First-principles data

Crystal & Symmetry & Theory & Remark & Result \\
\hline
tetragonal AgCuInGaTe$_4$ & I$\bar{4}$ & HSE06 & - & calculated min. direct gap 1.05 eV \\
In5As3S3 & Pmm2 & HSE06 & - & calculated min. direct gap 0.97 eV \\
alpha-magnesium sulfate & - & HSE06 & - & calculated min. direct gap 8.04 eV \\
BiAl(BO3)2 & C2 & HSEsol & - & calculated min. direct gap 5.99 eV; density 4.28 g/cm3; energy above the lowest-energy combination of other phases 52 meV/atom \\
tetragonal RbLiSe & P4/nmm & HSE06 & - & calculated min. direct gap 3.34 eV; calculated E$_g$^SOC 3.14 eV \\
tetragonal MgHfN$_2$ & I4$_1$/amd & HSE06 & - & calculated min. direct gap 1.76 eV; calculated E$_g$^SOC 1.70 eV \\
Sr2Sc2O5 & Ima2 & HSE06 & - & calculated min. direct gap 4.75 eV; density 4.29 g/cm3; energy above the lowest-energy combination of other phases 23 meV/atom \\
pyrochlore terbium titanate & - & r2SCAN & 4f levels left out & calculated min. direct gap 3.29 eV \\